DFT results

PBE0-D3(BJ) run on the gas-phase reaction AlCl2(acac) → AlCl(acac) + Cl, acac: acetylacetonato finished: R(Al-Cl_LG) in the reactant, LG = leaving group = 2.100 angstrom, total WMBO to the leaving ligand = 0.88, relaxed bond force constant k_relaxed for the bond that dissociates = 244 N/m, sum of Bader atomic charges over the leaving ligand in the reactant = -0.83 e, electronic dissociation energy to unrelaxed fragments = 524 kJ/mol
PBE0-D3(BJ) on r²SCAN+rVV10 geometries run on amorphous TiO2 network, reaction Ti-O + H2 → Ti-H + H-O of one molecule with one Ti-O bond, at one 1.82 Å bond picked for a low product, with the attacked Ti bonded to 5 O, and the leaving O to 2 Ti at an angle of 146° to the bond (remark: a learned potential made the glass) finished: computed band gap E_g at Γ of the pristine host (no molecule present) = 4.96 eV, computed supercell band gap at Γ with the unreacted molecule nearby = 4.94 eV
r²SCAN+rVV10//rev-vdW-DF2 run on elementary step CHNH* + * → CH* + NH* on Si-terminated Mo5Si3(110) (remark: the same calculation in rev-vdW-DF2 missed its lab check) finished: E_TS − E_IS, with the adsorbed reactant as initial state = 1.02 eV
LAK on r²SCAN geometries run on amorphous In-Zn mixed oxide with a molar In-to-Zn ratio of 1:1, O atom (bonded to 1 In and 3 Zn; 3.51 Å from the defect) at interstitial H (charge -1; as a hydroxyl; nearest metals Zn at 2.3 Å, In at 2.5 Å, In at 2.6 Å, In at 2.8 Å and In at 2.8 Å) (remark: such values missed their lab check; a learned potential made the glass; metals trap two of the electrons, and in HSE06 such forms are almost never as stable as charge +1; includes a lasting rearrangement of the glass) finished: ¹⁷O quadrupolar coupling constant C_Q = 1.87 MHz
scalar-relativistic LDA run on isolated neutral K–Ru atom pair, lowest electronic state found, head-on collision, by centre-of-mass energy (remark: not checked against measurements) finished: classical turning point at 1000 eV = 0.569 angstrom, classical turning point at 3000 eV = 0.3899 angstrom
PBEsol on r²SCAN+rVV10 geometries run on free-standing Hf0.5Zr0.5O2 slab (parent phase: tetragonal P42/nmc, orientation: (101), cation layers: 6), indexed on a 3.6 × 3.6 × 5.2 Å cell, Hf and Zr in alternate planes, bare, doped with 1 Si for Hf per 45 Å² cell, dopants in the second cation layer (remark: not checked against measurements) finished: reaction energy for Si doping from alpha-cristobalite, expelling monoclinic-phase HfO2 = 0.606 eV per Si, change in E_vac(dopant side) − E_vac(far side) due to doping = 0.16 eV
LAK on r²SCAN geometries run on amorphous In-Ga-Zn oxide (In:Ga:Zn = 1:1:4), In atom (bonded to 6 O; 3.76 Å from the defect) at an O vacancy holding one H (charge -1; as H on metal; the missing O was bonded to 1 In and 3 Zn; nearest metals Zn at 1.6 Å, Zn at 1.8 Å, In at 2.0 Å, Zn at 2.1 Å and Zn at 3.5 Å) (remark: such values missed their lab check, which had only other elements; a learned potential made the glass; it may ionize in a larger cell; metals trap two of the electrons, and in HSE06 such forms are almost never as stable as charge +1) finished: QCC C_Q for In-115 = 177 MHz
harmonic transition-state theory on RPBE//rev-vdW-DF2 run on Rh(111) surface reaction C2(ad) → 2 C(ad) finished: 200 °C forward rate constant, log10(k/s⁻¹) = 2.0, 300 °C forward rate constant, log10(k/s⁻¹) = 3.9, 400 °C forward rate constant, log10(k/s⁻¹) = 5.2, log10 of the backward rate constant in site⁻¹ s⁻¹ at 300 °C and unit coverages = -1.5
HISS run on monoclinic hafnium dioxide (P21/c), complex of interstitial H and interstitial N, net spin 1 μB at charge +3 and 0 μB at charge +2, in a metastable form at charge +2 (remark: the pair isn't bound at some charges) finished: generalized coordinate change ΔQ, charge states +3/+2 = 3.56 amu^½ Å, largest shift in atomic position between the relaxed +3 and +2 charge states = 0.39 angstrom
LDA on r²SCAN+rVV10 geometries run on Y substituting for Hf at the 180° domain wall on (010) in ferroelectric orthorhombic (Pca2_1) HfO2, with the tetragonal pattern kept and the polar layers in register, charge -1, defect at (0, 0, 0) of the non-polar parent's cell, one defect per 53 Å² of wall (remark: not checked against measurements; uncorrected for its images' field, which can attract the wall) finished: trapping energy of the defect at the domain wall, positive if attractive = 0.029 eV, energy difference between the two domains (absolute value) = 0.002 eV
PBEsol ΔSCF on r²SCAN+rVV10 geometries run on bare NiSi (010) substrate (Pnma axes, b < a, c), C atom (in CH3; bonded to 3 H, and to Si of the surface) of reacted ZnMe2 (split into CH3Zn (on Ni and Si) and CH3 (on Si)), coverage 0.89 per nm² (remark: not checked against measurements; the thin slab distorts; the surface is metastable, as it has a lower form; other products may be lower) finished: core-level C 1s binding-energy shift (relative to C bonded to 3 H and Zn in gaseous ZnMe2, after adding the adsorbate-free surface's work function) = -1.38 eV
r²SCAN (VASP) run on Si (silicon) (Fd-3m), Ga_Si at the ISF on the (111) plane, charge -1 (remark: not checked against measurements; may be wrong, to judge by measurements) finished: segregation energy at the site closest to the fault plane (negative = bound) = -0.035 eV
RPBE//r²SCAN+rVV10 run on β-Si3N4 (0001) surface with NH2 and NH densities of 6.0 and 6.0 nm⁻², respectively, reaction N-H* + Si2H6 → N-SiH3* + SiH4 (first ligand exchange), 1.50 nm² cell (remark: r2SCAN+rVV10 missed its lab check on barriers) finished: surface reaction barrier from the adsorbed reactant, E_act = 1.29 eV, ΔE_TS with reactants at infinite separation as reference = 1.74 eV, activation energy of the reverse reaction starting from the adsorbed products = 1.78 eV, maximum uphill energy along the full pathway through desorption, from any state to any later one = 1.74 eV
r²SCAN-D4//ωB97X-D3(BJ) run on the gas-phase addition WOCl4 + BH3 → WH(BH2O)Cl4 (remark: not checked against measurements) finished: TS enthalpy at 298 K relative to separated reactants (singlet pathway, step 1 of 2) = -7.9 kJ/mol
r²SCAN+rVV10//rev-vdW-DF2 run on VAl3 (vanadium trialuminide) (I4/mmm), (211)-oriented surface, outer planes as cut: V/Al/Al/Al at depths of 0.0/0.4/0.8/1.2 Å, axes: 3.8 × 3.8 × 8.3 Å (remark: not checked against measurements) finished: work function = 4.0 eV
r²SCAN+rVV10 run on AlN(0001), with OH on three in four of the top Al atoms and H2O on the rest, etch step *Al + *OH + HF(g) + H2O(g) → *Al-F + H2O(g) + H2O(g) (HF turning OH into H2O, with H2O as the proton's relay), 1.00 nm² cell (remark: one edge is a state of the slab's back; other bonds change too; the polar slab has an unscreened field; the surface is metastable, as it has a lower form) finished: E_HOMO − E_vac of the slab (after the step, any gaseous product desorbed) = -7.01 eV, bottom of the slab's unoccupied states relative to vacuum at the end of the step, with any evolved gas removed = -3.61 eV
PBE0-D3(BJ)//ωB97X-D3(BJ) run on gas-phase dissociative ionization e⁻ + B(OMe)3 → B(OMe)2⁺ + OCH3 + 2 e⁻ (remark: not checked against measurements) finished: thermochemical reaction threshold ΔE(0 K) = 11.60 eV
DFT (PBEsol) run on calcium- and titanium-codoped wurtzite GaN, with 4.17% and 4.17% of cation sites occupied, respectively, stress-free, one quasi-random Ga44Ca2Ti2N48 cell, single domain (remark: the same calculation in r2SCAN+rVV10 missed its lab check) finished: piezoelectric charge constant d33 = 3.6 pm/V, piezoelectric charge constant d31 = -1.7 pm/V, piezoelectric charge constant d15 = -3.4 pm/V, effective d33,f of a film clamped by its substrate, along c = 2.52 pm/V
r²SCAN+rVV10 run on 6-atom molybdenum cluster on the bare (001) face of β-Mo2N, lowest form found, unreacted with the surface (remark: this method missed its lab check; rests on an intact structure that is metastable against reacting with the surface; the slab's magnetism may be an artefact) finished: reaction energy for dissociation into adsorbed fragments of 4 and 2 atoms = 1.55 eV, reaction energy for dissociation into adsorbed fragments of 3 and 3 atoms = 2.17 eV
r²SCAN+rVV10 run on Pca2₁ ZrO2 with Lu on 3.12% and Ta on 3.12% of the cation sites, stress-free, one quasi-random Zr30LuTaO64 cell, single domain, axis 1 the long one and 3 along the polarization as counted from fluorite (remark: not checked against measurements) finished: C44 = 87 GPa, C55 = 89 GPa, C66 = 126 GPa
DFT (PBEsol) run on wurtzite ZnO with Hf on 4.17% of the cation sites and compensating vacancies on 4.17% of the cation sites, stress-free, one quasi-random Zn44Hf2O48 cell, single domain (remark: not checked against measurements; the gap is narrow, which makes responses unsure) finished: piezoelectric coefficient e33 = 0.93 C/m², piezoelectric coefficient e31 = -0.60 C/m², piezoelectric coefficient e15 = -0.46 C/m², e31,f piezoelectric coefficient of a substrate-clamped film = -1.16 C/m²
rev-vdW-DF2//r²SCAN+rVV10 run on bare TiN(100), full inhibitor layer of 3-hexyne (bound by hexyne → C6H9* + ½ H2), 1.78 nm² cell, 2.8 molecules per nm² (remark: r2SCAN+rVV10 missed its lab check on layers' densities and losses; its electronic state is in doubt) finished: mean reaction energy per molecule = -0.67 eV, adsorption reaction energy of the weakest-bound molecule in the layer (negative = exothermic) = -0.34 eV
ωB97M-V//ωB97X-D3(BJ) run on gaseous In(iPr)2, name: diisopropylindium finished: E(cation, optimized) − E(cation, neutral geometry) = -0.90 eV, ΔE for anion relaxation from the neutral equilibrium structure = -0.39 eV
B3LYP-D4/C-PCM run on second transition state in the aqueous cleavage of the Si-Cl bond of Si(OSiH3)2(OH)-Cl (a cluster model of SiO2 with leftover Cl) by F⁻, 3 further explicit waters, etchant at 1 mol/L, associative path; at this point: Si-Cl breaks finished: Si–Cl distance to the leaving group = 2.564 angstrom, imaginary frequency (absolute value) = 69 cm⁻¹